Within PBE, triclinic SiGeC2O8 (P1, #1) (remark: doubtful: it includes the strain energy of another functional's geometry) is found to have a SiCO4–GeCO4 mixing energy (P1 endmembers as reference) of 10.41 meV per atom.